Formula & Symmetry & Functional & ε(0) & expt. \\
\hline
Cd$_2$OsC$_6$N$_6$ & P-31m & r²SCAN & 7.3 & - \\
ScRbO$_2$ & R-3m & r²SCAN & 17.3 & - \\
Al$_2$CuAgSe$_4$ & I-42m & r²SCAN & 8.7 & - \\
YAg2SbSe4 & P2/m & r²SCAN & 107.0 & - \\
SmTlSe$_2$ & R-3m & r2SCAN and r2SCAN+rVV10 & 21.0 & - \\
SnCu$_2$CaS$_4$ & I-42m & r²SCAN & 9.8 & - \\
Ca5(BO3)3F & Cm & r²SCAN & 10.4 & - \\
quartz-type GaPO$_4$ & - & r²SCAN & 5.6 & static permittivity = 6.1 (α, single crystal, along a, 298 K) \\
BaGa2O3S & Imm2 & r²SCAN & 11.8 & - \\
ZnSrBaN$_2$ & I4mm & r²SCAN & 24.1 & - \\
HoTlTe$_2$ & R-3m & r2SCAN and r2SCAN+rVV10 & 20.4 & - \\
MoMgF$_6$ & R-3 & r2SCAN+U and HSE06 & 5.4 & - \\
Cu2Al2Se3S & C2 & r²SCAN & 8.7 & - \\
Na$_5$P$_3$O$_{10}$ & C2/c & r²SCAN & 7.3 & - \\
Ru$_2$LuBa$_3$O$_9$ & P6$_3$/mmc & r2SCAN and HSE06 & 23.5 & - \\
Cr$_5$RbS$_8$ & C2/m & r2SCAN and HSE06 & 12.1 & - \\
rock-salt SrTe & Fm-3m & r2SCAN and r2SCAN+rVV10 & 10.2 & - \\
Cd$_2$HgS$_3$ & Cc & r2SCAN and r2SCAN+rVV10 & 12.1 & - \\
wolframite-type GaTaO4 & P2/c & r²SCAN & 21.3 & - \\
NaBr·2H$_2$O & P2$_1$/c & r2SCAN and r2SCAN+rVV10 & 4.8 & - \\
FeTiO3 & P1 & r2SCAN+U and HSE06 & 20.4 & - \\
IrSiS & P2$_1$/c & r²SCAN & 16.5 & - \\
CsTi$_3$O$_{19}$P$_5$ & Cm & r²SCAN & 11.7 & - \\
Sr3ScCrO6 & R-3c & r2SCAN+U and HSE06 & 13.2 & - \\